{"formula": "orthorhombic Y2TiO5", "case": "native Y interstitial (Y_i), optimal growth conditions for forming the defect", "xc": "r2SCAN with HSE06 band edges", "remark": "further charges may be stable", "formation energy E_f of the defect with charge +1 for a Fermi level at the top of the valence band [eV]": -0.44}
{"formula": "Ca4MgSi2N6", "sg": "Fddd", "case": "V on Mg's site, in the growth that favours it most", "xc": "r2SCAN with HSE06 band edges", "formation energy E_f of the defect with charge +3 for a Fermi level at the top of the valence band [eV]": -1.70, "formation energy E_f of the defect with charge +1 for a Fermi level at the top of the valence band [eV]": -0.54}
{"formula": "Sr2Bi2O5", "sg": "P21/m", "case": "Sn on Bi's site, site 2e at 0.62 0.25 0.04, in the growth that favours it most", "xc": "r2SCAN with HSE06 band edges", "formation energy E_f of the defect with charge +1 for a Fermi level at the top of the valence band [eV]": -0.34}
{"formula": "Lu3B5O12", "sg": "Pmna", "case": "Ge on B's site, site 4h at 0 0.46 0.15, in the growth that favours it most", "xc": "r2SCAN with HSE06 band edges", "remark": "further charges may be stable", "formation energy E_f of the defect with charge +1 for a Fermi level at the top of the valence band [eV]": -2.46}